DFT results

DFT-PBEsol predicts that LaCuSb (P6₃/mmc, hexagonal) has an E_form of -0.8 eV/atom.
r2SCAN+D4 predicts that C₈H₇NO₂ (P2₁, monoclinic) has an E_form of -0.3 eV/atom.
DFT-PBEsol gives HfAg3 (P4/nmm) an E_form of 0.0 eV/atom.
DFT-PBEsol gives MgPb₄S₅ (R3̄m, rhombohedral) an E_form of -0.7 eV/atom.
DFT (LDA) predicts that FeMn₂TiO₆ (R3, rhombohedral) (remark: doubtful: it includes the strain energy of another functional's geometry) has an E_form of -2.3 eV/atom.
PET-MAD-S 1.6 (machine-learned potential) gives BaSrGe₂Se₄ (P2/m, monoclinic) an E_form of -1.2 eV/atom.
SCAN+rVV10 predicts that Sn₂Ge₃Si₃ (Amm2, orthorhombic) has an E_form of 0.1 eV/atom.
DFT (LDA) predicts that Fe3Pt (Immm) (remark: doubtful: it includes the strain energy of another functional's geometry) has an E_form of 0.0 eV/atom.
DFT-r2SCAN predicts that La₄WSe₂S (Fmmm, orthorhombic) has an E_form of -1.3 eV/atom.
BLYP gives NaLiCuF₆ (P3̄1c, trigonal) (remark: doubtful: it includes the strain energy of another functional's geometry) an E_form of -2.2 eV/atom.
DFT-r2SCAN predicts that LiRuS₃ (R3̄, rhombohedral) has an E_form of -0.5 eV/atom.
SG4 gives BaCaIr₃Rh (R3̄m, rhombohedral) an E_form of -0.2 eV/atom.
DFT-HSE06 predicts that SrAg₂SiTe₃Se (P1, triclinic) has an E_form of -0.7 eV/atom.
rev-vdW-DF2 predicts that Hf₂PtTe₆ (R3̄, rhombohedral) has an E_form of -0.6 eV/atom.
DFT-PBEsol predicts that WCo₄Al₅ (P4/mmm, tetragonal) has an E_form of -0.5 eV/atom.
DFT-PBEsol predicts that HoFe3B2 (P6/mmm) has an E_form of -0.4 eV/atom.
DFT-HSE06 predicts that SrAgTeCl (P4/nmm, tetragonal) has an E_form of -1.5 eV/atom.
DFT-HSE06 predicts that HfWS₂Te₂ (P3m1, trigonal) (remark: doubtful: it includes the strain energy of another functional's geometry) has an E_form of -0.7 eV/atom.
DFT-PBEsol gives LaCu₄Sn₂ (I4/mcm, tetragonal) an E_form of -0.3 eV/atom.
SCAN+rVV10 gives SrPtPb (P-6m2) (remark: doubtful: it includes the strain energy of another functional's geometry) an E_form of -0.8 eV/atom.
MS1 predicts that Zn₂TiSe₄ (I4̄2m, tetragonal) has an E_form of -0.7 eV/atom.
WC gives Sb2S2Te (I4/mmm) (remark: doubtful: it includes the strain energy of another functional's geometry) an E_form of -0.1 eV/atom.
DFT (LDA) gives Ti₃GeN₂ (P6₃/mmc, hexagonal) (remark: doubtful: it includes the strain energy of another functional's geometry) an E_form of -1.9 eV/atom.
DFT-HSE06 predicts that In₂O₆BrCl (R3m, rhombohedral) has an E_form of -0.1 eV/atom.